{"compound": "Fe2Co3Ni3", "space_group": "P4mm", "method": "DFT-r2SCAN", "remark": "doubtful: it includes the strain energy of another functional's geometry", "E_form [eV per atom]": -0.07}
{"compound": "PdNiSi2", "space_group": "Pmn2_1", "method": "DFT-PBEsol", "remark": "doubtful: it includes the strain energy of another functional's geometry", "E_form [eV per atom]": -0.55}